First-principles data

| Formula | Space group | experiment | Theory | Enthalpy of formation [eV atom⁻¹] |
|---|---|---|---|---|
| alpha-diarsenic tritelluride | C2/m | formation enthalpy = -37.656 kJ/mol (298.15 K) | r2SCAN+rVV10 | -0.01 |
| Ba4 Bi5 Sn2 | P2/m | - | r2SCAN+rVV10 | -0.82 |